Simulation summary

We ran PET-MAD-S 1.6 (machine-learned potential) on In5S7 (C2/m) and found that its G_Hill is 22.50 GPa, its Young's modulus (Voigt–Reuss–Hill average) is 57.22 GPa, its isotropic Poisson ratio (VRH) is 0.272, its polycrystalline longitudinal sound velocity is 3.870 km s⁻¹, its transverse elastic wave velocity in the polycrystal is 2.167 km s⁻¹ and its Debye temperature ΘD from the average sound velocity is 252.3 K. When CdZnSn2Sb4 (Ama2) is calculated with MACE-MPA-0 (machine-learned potential), the enthalpy of formation is -0.02 eV/atom. We ran r2SCAN+D3(BJ)-ATM on the (010) surface of TiSnSb (Fddd) (12.1 Å film) and found that its E_vac − EF is 4.06 eV. When TiPt3Te8 (P-3m1) is calculated with r2SCAN, the average DOS within approximately ±0.4 eV of the Fermi level is 0.505 states/eV per atom.